Computed values

| Compound | Space group | Theory | Theoretical band gap [eV] |
|---|---|---|---|
| CeGaO3 | R-3c | HSE06 | 3.7 |
| PdCu₁₆Ca₇O₃₂ | P2 | r2SCAN+U | 0.0 |
| AgLuS₂ | Pnma | HSE06 | 3.0 |
| MgLaKTeO₆ | R3 | HSE06 | 4.5 |